Computed values

Calculations on a free-standing rutile (P42/mnm) TiO2(110) slab with 6 cation layers (2×1 surface cell, unpassivated surfaces, 1 Ba_Ti and 1 V_O per 38 Å² supercell, dopants in the central layers of the slab) with LDA on r2SCAN+rVV10 geometries (remark: not checked against measurements) yield a solution energy (taking up rock-salt BaO and giving off rutile TiO2) of 0.875 eV per Ba and an abs. change in face-to-face E_vac offset (doped vs. undoped) of 0.59 eV.